Simulation summary

Sm2Ni3Si5 (Ibam) was studied in DFT-r2SCAN, where its reflectance at 450 nm equals 48 %, its reflectance at 550 nm equals 49 %, its reflectance at 633 nm equals 49 % and its reflectance at 650 nm equals 49 %.
tetragonal VFe$_{2}$Pd (P4/mmm, #123) was studied in DFT-r2SCAN, where its reflectance at 450 nm equals 68 %, its reflectance at 550 nm equals 61 %, its reflectance at 633 nm equals 60 % and its reflectance at 650 nm equals 60 %.
orthorhombic PtAu$_{2}$In$_{6}$ (Immm, #71) was studied in DFT-r2SCAN, where its reflectance at 450 nm equals 73 %, its reflectance at 550 nm equals 57 %, its reflectance at 633 nm equals 55 % and its reflectance at 650 nm equals 58 %.
orthorhombic Sr$_{2}$RhAuAl$_{4}$ (Amm2, #38) was studied in DFT-r2SCAN, where its reflectance at 450 nm equals 41 %, its reflectance at 550 nm equals 43 %, its reflectance at 633 nm equals 57 % and its reflectance at 650 nm equals 58 %.